Calculated properties

* Ge2SnSiO8 (Immm): MS2 (remark: doubtful: it includes the strain energy of another functional's geometry) enthalpy of formation -2.0 eV atom⁻¹
* Co2MoSi2V (Pmn21, #31): PET-OMat-S (machine-learned potential) enthalpy of formation -0.5 eV atom⁻¹